perovskite-type SrTiO3 co-doped on the Ti sublattice with 1 Mg and 2 Ta per 4 formula units, lowest arrangement found, stress-free, space group P-1, pseudocubic axes a ≤ b ≤ c / r2SCAN+rVV10 (remark: this method missed its lab check; its symmetry isn't settled; omits the quantum motion that keeps real SrTiO3 non-polar) / soft-mode frequency along the a axis: 61 cm^-1 / soft TO mode frequency for E ∥ b: 73 cm^-1 / soft-mode frequency (E ∥ c): 61 cm^-1 / relative contribution of the soft mode to the lattice dielectric constant along a: 0.60 / b-axis soft-mode contribution normalized to the b-axis ionic dielectric constant: 0.83 / soft-mode fraction of the ionic dielectric tensor component ε_ion,cc: 0.23